Calculated properties

At the r2SCAN+rVV10 level, a shorted capacitor of tetragonal (P4mm) PbTiO3 (001) between Cr(001) electrodes (16 cation planes thick, ending in TiO2 below and PbO above, bcc Cr strained to fit the film, abrupt single-domain model, polarized toward the top interface, planes counted from the interface that the polarization points away from) (remark: not checked against measurements) shows a density of states at the Fermi level in cation plane 13 of 0.097 per eV per cation, a density of states at the Fermi level in cation plane 14 of 0.013 per eV per cation, a density of states at the Fermi level in cation plane 15 of 0.88 per eV per cation and a density of states at the Fermi level in cation plane 16 of 0.13 per eV per cation.